Simulation summary

Calculations on Ba2CuTe3 (P-6) (at 6 GPa) with PBEsol yield a density of 5.685 g/cm³, a mean distance to the nearest neighbour of 2.693 Å, a shortest distance from Cu to its first shell of neighbours of 2.434 Å, a longest distance from Cu to its first shell of neighbours of 2.434 Å and a change in volume of -25.13 %. With PBEsol, we obtain for PtNiCo3 (P3m1, No. 156) a density of 11.43 g/cm³, a mean distance to the nearest neighbour of 2.348 Å, a lattice constant a of 3.829 Å, a lattice constant c of 4.925 Å and a mean distance from the Co site to its first shell of neighbours of 2.449 Å. Calculations on TaVS5 (Pm, No. 6) with PBE yield a density of 4.187 g/cm³, a mean distance to the nearest neighbour of 2.327 Å, a lattice constant a of 4.633 Å, a lattice constant b of 4.434 Å, a lattice constant c of 7.611 Å and a β of the conventional cell of 95.88 °. Experiment gives NiFe (tetrataenite, P4/mmm) a density of 8.275 g/cm³ (calculated from cell). With PBEsol, we obtain for NiFe (C2/c) a density of 8.799 g/cm³, a mean distance to the nearest neighbour of 2.451 Å, a lattice constant a of 4.954 Å, a lattice constant b of 9.910 Å, a lattice constant c of 4.292 Å and a β of the conventional cell of 124.9 °. In experiments on ZrO2 (phase not stated), the density is 6.1 g/cm³ (structural zirconia ceramic). Calculations on rutile-type ZrO2 (P4_2/mnm, No. 136) with PBE yield a density of 5.259 g/cm³, a mean distance to the nearest neighbour of 2.110 Å, a lattice constant a of 4.889 Å, a lattice constant c of 3.256 Å and a mean distance from the Zr site to its 6 nearest neighbours of 2.111 Å. With PBEsol, we obtain for BaSrW2O6 (Fm-3m, No. 225) a density of 8.900 g/cm³, a mean distance to the nearest neighbour of 2.168 Å, a lattice constant a of 8.010 Å and a mean distance from the W site to its 6 nearest neighbours of 2.002 Å. With rev-vdW-DF2, we obtain for Re4S3Se4Te (Pm, No. 6) a density of 8.779 g/cm³, a mean distance to the nearest neighbour of 2.461 Å, a lattice constant a of 5.842 Å, a lattice constant b of 3.119 Å, a lattice constant c of 13.34 Å and a β of the conventional cell of 90.54 °. With PBEsol, we obtain for Cr3GaB4 (Pmmm) a density of 6.535 g/cm³, a mean distance to the nearest neighbour of 1.947 Å, a lattice constant a of 2.913 Å, a lattice constant b of 2.928 Å, a lattice constant c of 8.014 Å and a mean distance from the Ga site to its 2 nearest neighbours of 2.226 Å. With rev-vdW-DF2, we obtain for PtMoSe4 (P3m1, No. 156) a density of 7.832 g/cm³, a mean distance to the nearest neighbour of 2.544 Å, a lattice constant a of 3.550 Å, a lattice constant c of 11.79 Å and a mean distance from the Pt site to its 6 nearest neighbours of 2.499 Å. Calculations on NaAuSe (P4/nmm, No. 129) with PBEsol yield a density of 7.907 g/cm³, a mean distance to the nearest neighbour of 2.857 Å, a lattice constant a of 4.153 Å, a lattice constant c of 7.282 Å and a mean distance from the Au site to its 4 nearest neighbours of 2.792 Å. Calculations on InGaNSb (Pmm2) with PBE yield a density of 6.103 g/cm³, a mean distance to the nearest neighbour of 2.241 Å, a lattice constant a of 3.300 Å, a lattice constant b of 4.299 Å, a lattice constant c of 6.144 Å and a mean distance from the N site to its 4 nearest neighbours of 2.143 Å. Calculations on CuSn2ZnO4 (P4mm) with PBE+D3(BJ) yield a density of 6.177 g/cm³, a mean distance to the nearest neighbour of 2.054 Å, a lattice constant a of 3.846 Å, a lattice constant c of 7.822 Å and a mean distance from the Cu site to its 4 nearest neighbours of 1.953 Å.